Simulation summary

CHCl3 [Pnma] was studied in r²SCAN+rVV10, where its per-atom electron population of the occupied C(2p) states equals 2.9, its per-atom electron population of the occupied H(1s) states equals 0.7, its band center ε_1s − E_VBM of occupied H states equals -5.72 eV, its per-atom electron population of the occupied Cl(3p) states equals 5.1 and its band center ε_3p − E_VBM of occupied Cl states equals -1.77 eV.
Within r2SCAN, Cs3Na(CO3)2 [P-3m1, No. 164] is found to have a volume of 18.5 Å³ per atom.